## LaMnSi₂ [Cmcm], dilute Y solute
r2SCAN results
remark: it replaces La; with a chemical potential of -1.85 eV for the replaced atom
heat of solution from its element: -1.56 eV

## CaBe2Ge2-type SrPd₂Sb₂, dilute Ir solute
r2SCAN results
remark: it replaces Pd; with a chemical potential of -0.84 eV for the replaced atom
heat of solution from its element: -0.36 eV

## FeSi-type cobalt monosilicide, dilute In solute
r2SCAN results
remark: it replaces Si; with a chemical potential of -0.96 eV for the replaced atom
heat of solution from its element: 1.86 eV

## Zr₃Ge [P4₂/n], dilute B-on-Ge substitution (BGe)
r2SCAN results
remark: with a chemical potential of -2.42 eV for the replaced atom
heat of solution from its element: -0.78 eV

## L10 NiPt, dilute Au solute
r2SCAN results
remark: it replaces Pt; with a chemical potential of -0.22 eV for the replaced atom
heat of solution from its element: 0.36 eV

## WC-type molybdenum mononitride, dilute Ir solute
r2SCAN results
remark: it replaces Mo; with a chemical potential of 0.0 eV for the replaced atom
heat of solution from its element: 2.78 eV

## orthorhombic NiGe [Pnma], dilute Ca solute
r2SCAN results
remark: it replaces Ge; with a chemical potential of -0.23 eV for the replaced atom
heat of solution from its element: 0.41 eV

## Co₂FeAl [Fm3̄m], dilute Mn solute
r2SCAN results
remark: it replaces Fe; with a chemical potential of -0.5 eV for the replaced atom
heat of solution from its element: -0.48 eV

## β-Mn₃Al₉Si, dilute Mo solute
r2SCAN results
remark: it replaces Mn; with a chemical potential of -1.02 eV for the replaced atom
heat of solution from its element: -0.61 eV

## molybdenum hemicarbide [P3̄1m], dilute Cu solute
r2SCAN results
remark: it replaces Mo; with a chemical potential of -0.02 eV for the replaced atom
heat of solution from its element: 1.35 eV

## BaNi₂Si [Pmmn], dilute C-on-Si substitution (CSi)
r2SCAN results
remark: with a chemical potential of -1.82 eV for the replaced atom
heat of solution from its element: 1.70 eV

## Nb2C [Pnma], dilute O solute on C's site
r2SCAN results
remark: with a chemical potential of -1.77 eV for the replaced atom
heat of solution from its element: -4.21 eV

## AlB2-type yttrium diboride, dilute Ta-on-Y substitution (TaY)
r2SCAN results
remark: with a chemical potential of -0.08 eV for the replaced atom
heat of solution from its element: -0.40 eV

## Ba₂IrO₄ [I4/mmm], dilute Sc solute
r2SCAN results
remark: it replaces Ir; with a chemical potential of -0.37 eV for the replaced atom
heat of solution from its element: -8.82 eV

## Mg₂CoIr₅B₂ [P4/mbm], dilute O-on-B substitution (OB)
r2SCAN results
remark: with a chemical potential of -1.11 eV for the replaced atom
heat of solution from its element: 0.99 eV

## Zr3AlC2 MAX phase [P63/mmc], dilute Ca solute
r2SCAN results
remark: it replaces Al; with a chemical potential of -0.73 eV for the replaced atom
heat of solution from its element: 1.19 eV

## Cu2HgSnTe4 [I-42m], dilute Co solute
r²SCAN+rVV10 results
remark: it replaces Hg; with a chemical potential of -0.25 eV for the replaced atom
heat of solution from its element: 0.20 eV

## ScNiSn [P6̄2m], dilute V solute
r2SCAN results
remark: it replaces Sc; with a chemical potential of -1.41 eV for the replaced atom
heat of solution from its element: 0.49 eV

## RuO2 [P42/mnm], dilute Ir solute
r2SCAN results
remark: it replaces Ru; with a chemical potential of -1.38 eV for the replaced atom
heat of solution from its element: -0.71 eV

## C40 VSi2 [P6422], dilute As solute
r2SCAN results
remark: it replaces Si; with a chemical potential of -0.29 eV for the replaced atom
heat of solution from its element: 0.36 eV

## delta-niobium(III) nitride, dilute W solute
r2SCAN results
remark: it replaces Nb; with a chemical potential of -0.69 eV for the replaced atom
heat of solution from its element: 1.97 eV

## B2 MnNi, dilute Cu solute
r2SCAN results
remark: it replaces Ni; with a chemical potential of -0.58 eV for the replaced atom
heat of solution from its element: 0.01 eV

## beta-brass (CuZn) [Pm-3m], dilute Zr solute
r2SCAN results
remark: it replaces Zn; with a chemical potential of -0.18 eV for the replaced atom
heat of solution from its element: 0.52 eV

## Sr₃Al₂Ge₂ [Immm], dilute P solute
r2SCAN results
remark: it replaces Ge; with a chemical potential of -1.37 eV for the replaced atom
heat of solution from its element: -1.97 eV

## YAg2Si2 [I4/mmm], dilute Sr solute
r2SCAN results
remark: it replaces Y; with a chemical potential of -2.1 eV for the replaced atom
heat of solution from its element: -1.46 eV

## Mo2N [I41/amd], dilute Cu solute
r2SCAN results
remark: it replaces Mo; with a chemical potential of 0.0 eV for the replaced atom
heat of solution from its element: 0.85 eV

## beta-elemental tin, dilute Ag solute
r2SCAN results
remark: it replaces Sn
heat of solution from its element: 0.36 eV
change of volume: -10.1 Å³ per solute atom
strongest binding with a neighbouring vacancy: -0.06 eV

## BaIrP [P213], dilute Si solute
r2SCAN results
remark: it replaces P; with a chemical potential of -2.54 eV for the replaced atom
heat of solution from its element: -1.53 eV

## cubic platinum dibismuthide, dilute Cu solute
r²SCAN+rVV10 results
remark: it replaces Pt; with a chemical potential of -0.8 eV for the replaced atom
heat of solution from its element: 0.61 eV

## FePd₂Se₂ [Ibam], dilute Al solute
r2SCAN results
remark: it replaces Se; with a chemical potential of -0.63 eV for the replaced atom
heat of solution from its element: -1.04 eV

## Pd₈Te [I4/mmm], dilute Al solute
r2SCAN results
remark: it replaces Te; with a chemical potential of -1.25 eV for the replaced atom
heat of solution from its element: -2.72 eV

## D03 TaW₃, dilute Mn solute
r2SCAN results
remark: it replaces W; with a chemical potential of -0.03 eV for the replaced atom
heat of solution from its element: 0.75 eV